Calculations on Sr2GaSn intermetallic (Amm2) with r2SCAN yield a r2SCAN logarithmically averaged phonon energy ħω_log of 10.5 meV and a twice the first moment of the Eliashberg function α²F(ω) in r2SCAN of 29 meV². Calculations on inverse perovskite Sc3AlN with r2SCAN yield a r2SCAN logarithmically averaged phonon energy ħω_log of 30.1 meV and a twice the first moment of the Eliashberg function α²F(ω) in r2SCAN of 221 meV². With r2SCAN, we obtain for Ac3Ir intermetallic (P-3m1) a r2SCAN logarithmically averaged phonon energy ħω_log of 4.4 meV, a clean-limit London penetration depth (r2SCAN) of 97 nm, an intrinsic coherence length ξ_0 from r²SCAN of 165 nm, a relative spread of the superconducting gap Δ_k across the Fermi surface in r2SCAN of 103 % and a twice the first moment of the Eliashberg function α²F(ω) in r2SCAN of 22 meV². Calculations on LaIrSi2P (I4mm) with r2SCAN yield a r2SCAN logarithmically averaged phonon energy ħω_log of 19.2 meV, a clean-limit London penetration depth (r2SCAN) of 60 nm, an intrinsic coherence length ξ_0 from r²SCAN of 308 nm, a relative spread of the superconducting gap Δ_k across the Fermi surface in r2SCAN of 34 % and a twice the first moment of the Eliashberg function α²F(ω) in r2SCAN of 331 meV². With r2SCAN, we obtain for the sodium palladium hydride Na2PdH3 (Immm) a r2SCAN logarithmically averaged phonon energy ħω_log of 53.3 meV, a clean-limit London penetration depth (r2SCAN) of 55 nm, an intrinsic coherence length ξ_0 from r²SCAN of 321 nm, a relative spread of the superconducting gap Δ_k across the Fermi surface in r2SCAN of 57 % and a twice the first moment of the Eliashberg function α²F(ω) in r2SCAN of 3187 meV². Calculations on Li2Pd3H3 (I4/mmm) with r2SCAN yield a r2SCAN logarithmically averaged phonon energy ħω_log of 46.3 meV, a clean-limit London penetration depth (r2SCAN) of 45 nm, an intrinsic coherence length ξ_0 from r²SCAN of 319 nm, a relative spread of the superconducting gap Δ_k across the Fermi surface in r2SCAN of 132 %, a twice the first moment of the Eliashberg function α²F(ω) in r2SCAN of 2153 meV² and a thermodynamic critical field μ₀H_c(T = 0 K) of 18 mT. Calculations on ZrTiN2 (R-3m) with r2SCAN yield a r2SCAN logarithmically averaged phonon energy ħω_log of 29.7 meV, a clean-limit London penetration depth of 36 nm, an intrinsic coherence length ξ_0 from r²SCAN of 43 nm, a relative spread of the superconducting gap Δ_k across the Fermi surface in r2SCAN of 39 % and a twice the first moment of the Eliashberg function α²F(ω) in r2SCAN of 1183 meV². With r2SCAN, we obtain for Li2CuAl intermetallic (F-43m) a r2SCAN logarithmically averaged phonon energy ħω_log of 22.3 meV, a clean-limit London penetration depth (r2SCAN) of 29 nm, an intrinsic coherence length ξ_0 from r²SCAN of 5702 nm and a twice the first moment of the Eliashberg function α²F(ω) in r2SCAN of 314 meV². Calculations on the yttrium aluminum silicide YAlSi2 (P-3m1) with r2SCAN yield a r2SCAN logarithmically averaged phonon energy ħω_log of 20.5 meV, a clean-limit London penetration depth (r2SCAN) of 56 nm, an intrinsic coherence length ξ_0 from r²SCAN of 2706 nm and a twice the first moment of the Eliashberg function α²F(ω) in r2SCAN of 299 meV². Calculations on the lithium rhodium hydride Li2RhH3 (Immm) with r2SCAN yield a r2SCAN logarithmically averaged phonon energy ħω_log of 60.4 meV, a clean-limit London penetration depth (r2SCAN) of 38 nm, an intrinsic coherence length ξ_0 from r²SCAN of 1326 nm, a relative spread of the superconducting gap Δ_k across the Fermi surface in r2SCAN of 90 % and a twice the first moment of the Eliashberg function α²F(ω) in r2SCAN of 2985 meV². With r2SCAN, we obtain for Pb4AsSe3 (R-3m) a r2SCAN logarithmically averaged phonon energy ħω_log of 7.8 meV, a clean-limit London penetration depth (r2SCAN) of 95 nm, an intrinsic coherence length ξ_0 from r²SCAN of 59 nm, a relative spread of the superconducting gap Δ_k across the Fermi surface in r2SCAN of 43 % and a twice the first moment of the Eliashberg function α²F(ω) in r2SCAN of 87 meV². Calculations on Sr2Rh3Pd (R-3m) with r2SCAN yield a r2SCAN logarithmically averaged phonon energy ħω_log of 12.5 meV, a clean-limit London penetration depth (r2SCAN) of 58 nm, an intrinsic coherence length ξ_0 from r²SCAN of 288 nm, a relative spread of the superconducting gap Δ_k across the Fermi surface in r2SCAN of 163 % and a twice the first moment of the Eliashberg function α²F(ω) in r2SCAN of 96 meV². Calculations on TcBe2 intermetallic (Fd-3m) with r2SCAN yield a r2SCAN logarithmically averaged phonon energy ħω_log of 28.0 meV, a clean-limit London penetration depth (r2SCAN) of 40 nm, an intrinsic coherence length ξ_0 from r²SCAN of 294 nm, a relative spread of the superconducting gap Δ_k across the Fermi surface in r2SCAN of 26 % and a twice the first moment of the Eliashberg function α²F(ω) in r2SCAN of 600 meV². Calculations on the potassium tungsten oxide KW2O6 (Fm-3m) with r2SCAN yield a r2SCAN logarithmically averaged phonon energy ħω_log of 39.1 meV and a twice the first moment of the Eliashberg function α²F(ω) in r2SCAN of 658 meV². Calculations on BaSn3 intermetallic (P63/mmc) with r2SCAN yield a r2SCAN logarithmically averaged phonon energy ħω_log of 7.3 meV, a clean-limit London penetration depth (r2SCAN) of 50 nm, an intrinsic coherence length ξ_0 from r²SCAN of 264 nm, a relative spread of the superconducting gap Δ_k across the Fermi surface in r2SCAN of 50 % and a twice the first moment of the Eliashberg function α²F(ω) in r2SCAN of 60 meV². Calculations on Zr2TiMoGa2 intermetallic (Immm) with r2SCAN yield a r2SCAN logarithmically averaged phonon energy ħω_log of 17.2 meV, a clean-limit London penetration depth (r2SCAN) of 55 nm, a superconducting coherence length in the clean limit of 442 nm and a twice the first moment of the Eliashberg function α²F(ω) in r2SCAN of 192 meV². With r2SCAN, we obtain for Sc4PbCBi (I4mm) a r2SCAN logarithmically averaged phonon energy ħω_log of 24.1 meV and a twice the first moment of the Eliashberg function α²F(ω) in r2SCAN of 257 meV². With r2SCAN, we obtain for the copper cadmium antimonide CuCdSb (F-43m) a r2SCAN logarithmically averaged phonon energy ħω_log of 10.0 meV and a twice the first moment of the Eliashberg function α²F(ω) in r2SCAN of 48 meV². Calculations on ordered Nb3Sn0.25Ge0.75 (Fm-3) with r2SCAN yield a r2SCAN logarithmically averaged phonon energy ħω_log of 15.4 meV, a clean-limit London penetration depth (r2SCAN) of 97 nm, an intrinsic coherence length ξ_0 from r²SCAN of 4 nm, a relative spread of the superconducting gap Δ_k across the Fermi surface in r2SCAN of 32 % and a twice the first moment of the Eliashberg function α²F(ω) in r2SCAN of 505 meV². Calculations on the indium telluride InTe (Fm-3m) with r2SCAN yield a r2SCAN logarithmically averaged phonon energy ħω_log of 8.2 meV, a clean-limit London penetration depth (r2SCAN) of 40 nm, an intrinsic coherence length ξ_0 from r²SCAN of 237 nm, a relative spread of the superconducting gap Δ_k across the Fermi surface in r2SCAN of 29 % and a twice the first moment of the Eliashberg function α²F(ω) in r2SCAN of 70 meV². With r2SCAN, we obtain for LaYb (Pm-3m) a r2SCAN logarithmically averaged phonon energy ħω_log of 5.2 meV, a clean-limit London penetration depth (r2SCAN) of 79 nm, an intrinsic coherence length ξ_0 from r²SCAN of 75 nm, a relative spread of the superconducting gap Δ_k across the Fermi surface in r2SCAN of 60 % and a twice the first moment of the Eliashberg function α²F(ω) in r2SCAN of 34 meV². With r2SCAN, we obtain for YNb4TcRu4 intermetallic (P4/m) a r2SCAN logarithmically averaged phonon energy ħω_log of 15.1 meV, a clean-limit London penetration depth of 71 nm, an intrinsic coherence length ξ_0 from r²SCAN of 53 nm, a relative spread of the superconducting gap Δ_k across the Fermi surface in r2SCAN of 50 % and a twice the first moment of the Eliashberg function α²F(ω) in r2SCAN of 219 meV². Calculations on the lithium thallium boride Li5TlB4 (Pmm2) with r2SCAN yield a r2SCAN logarithmically averaged phonon energy ħω_log of 21.7 meV, a clean-limit London penetration depth (r2SCAN) of 48 nm, an intrinsic coherence length ξ_0 from r²SCAN of 248 nm, a relative spread of the superconducting gap Δ_k across the Fermi surface in r2SCAN of 272 %, a twice the first moment of the Eliashberg function α²F(ω) in r2SCAN of 1579 meV² and a thermodynamic critical field μ₀H_c(T = 0 K) of 21 mT. With r2SCAN, we obtain for LiAu2Sn (Pmmn) a r2SCAN logarithmically averaged phonon energy ħω_log of 7.4 meV, a clean-limit London penetration depth (r2SCAN) of 40 nm, an intrinsic coherence length ξ_0 from r²SCAN of 1381 nm and a twice the first moment of the Eliashberg function α²F(ω) in r2SCAN of 72 meV².